Simulation summary

Crystal	Space group	Case	Method	Remark	Result
rhombohedral KIBr₂	R-3m	Se_{Br}, on 1 of 14 sublattice sites	HLE16	-	net spin moment of the cell 1.003 μB; largest spin moment on one atom 0.461 μB
monoclinic Ga₂B₃N₅	Cm	V_{N}× (site 2 of 5), 30-atom host supercell	optB86b-vdW	-	net spin moment of the cell 0.999 μB; largest spin moment on one atom 0.150 μB
trigonal KNaTiF₆	P312	Cuᵢ×, 27-atom host supercell	r²SCAN	-	net spin moment of the cell 1 μB; largest spin moment on one atom 0.392 μB
monoclinic NiBiF₅	C2/c	Fe_{Ni}, on 1 of 4 sublattice sites	r²SCAN	not the ground state	net spin moment of the cell 10 μB; largest spin moment on one atom 3.750 μB
rhombohedral ordered Ga₀.₁₂₅Al₀.₈₇₅As₀.₅Sb₀.₅	R3m	V_{As}× (site 1 of 4), 48-atom host supercell	r²SCAN	-	net spin moment of the cell 1 μB; largest spin moment on one atom 0.125 μB
rhombohedral ordered In₀.₂₅Ga₀.₇₅P₀.₅As₀.₅	R3m	Ga_{P}× (site 3 of 4), 48-atom host supercell	BLYP	doubtful	net spin moment of the cell 0.296 μB; largest spin moment on one atom 0.066 μB
rock-salt GaN	-	Fe_{Ga}, on 1 of 27 sublattice sites	r²SCAN	doubtful	net spin moment of the cell 5 μB; largest spin moment on one atom 3.911 μB
orthorhombic YAlGeO₅	Pbam	F_{O} (next to 2 Ge), on 1 of 20 sublattice sites	r2SCAN+D3(BJ)	-	net spin moment of the cell 1 μB; largest spin moment on one atom 0.124 μB
monoclinic ordered W₀.₅Mo₀.₅O₃	Pm	Cl_{O} (site 1 of 6), on 1 of 24 sublattice sites	r2SCAN+rVV10	doubtful: the moment doesn't fit the electron count, so bands are partly filled on this k-mesh	net spin moment of the cell 0.775 μB; largest spin moment on one atom 0.207 μB
rhombohedral CdAl₂SnO₆	R3	V_{Sn}×, 40-atom host supercell	r2SCAN+D3(BJ)	-	net spin moment of the cell 4 μB; largest spin moment on one atom 0.640 μB
monoclinic In₂Ga₃AlAs₆	P2	V_{As}× (next to 2 Ga and 2 In), 24-atom host supercell	WC	doubtful	net spin moment of the cell 0.186 μB; largest spin moment on one atom 0.031 μB
trigonal InSiTe₃	P-31m	Mn_{Te}, on 1 of 18 sublattice sites	rVV10	doubtful: the moment doesn't fit the electron count, so bands are partly filled on this k-mesh	net spin moment of the cell 3.75 μB; largest spin moment on one atom 3.791 μB
triclinic SrV₂P₄O₁₄	P-1	N_{P} (site 1 of 2), on 1 of 8 sublattice sites	GGA-PBEsol	-	net spin moment of the cell 8 μB; largest spin moment on one atom 1.647 μB
alpha-PbO2-type MnF₂	-	Al_{Mn}, on 1 of 8 sublattice sites	GGA-PBEsol	doubtful: the moment doesn't fit the electron count, so bands are partly filled on this k-mesh	net spin moment of the cell 4.469 μB; largest spin moment on one atom 4.281 μB
cubic Cs₂KIrH₆	Fm-3m	V_{Cs}×, 40-atom host supercell	WC	-	net spin moment of the cell 1 μB; largest spin moment on one atom 0.220 μB
stannite-type Cu₂ZnSnS₄	-	Mo_{Zn}, on 1 of 5 sublattice sites	CAM-B3LYP	doubtful	net spin moment of the cell 2 μB
monoclinic Co₂Pd₃Ni	Cm	Zn_{Ni}, on 1 of 6 sublattice sites	HSE	doubtful: the cells may be in different spin or electronic states, so their differences needn't come from the stated change	net spin moment of the cell 37.45 μB; largest spin moment on one atom 2.485 μB
Ba3SiO5	I4/mcm	Na substituting for Ba (10-fold site), 1 in 12	r2SCAN+D3(BJ)-ATM	-	net spin moment of the cell 1 μB; largest spin moment on one atom 0.248 μB
In3S4	I41/amd	Ni substituting for In (6-fold site), 1 in 12	N12	doubtful	net spin moment of the cell 0.210 μB; largest spin moment on one atom 0.161 μB
melilite-type Ba₂CoSi₂O₇	-	Cu_{Co}, on 1 of 4 sublattice sites	LDA+U	-	net spin moment of the cell 10 μB; largest spin moment on one atom 2.711 μB
rhombohedral CsRbHCl	R3m	V_{H}×, 28-atom host supercell	GGA-PBEsol	-	net spin moment of the cell 1.002 μB; largest spin moment on one atom 0.017 μB
zircon-type GdVO₄	-	Ti_{Gd}, on 1 of 6 sublattice sites	r²SCAN	-	net spin moment of the cell 36 μB; largest spin moment on one atom 6.934 μB
Ga2AlBN4	P-42m	neutral Ga vacancy, 32-atom cell	AK13	-	net spin moment of the cell 3 μB; largest spin moment on one atom 0.495 μB
monoclinic Ba₂CaSnSe₄	P2/m	In_{Sn}, on 1 of 4 sublattice sites	r2SCAN+D3(BJ)	-	net spin moment of the cell 1 μB; largest spin moment on one atom 0.337 μB